Computed values

TlAuGeTe$_{3}$ in I422 by r²SCAN => atomic volume 33 Å³ per atom
Zr$_{2}$TiN$_{4}$ in P2$_{1}$/c by r²SCAN => atomic volume 12 Å³ per atom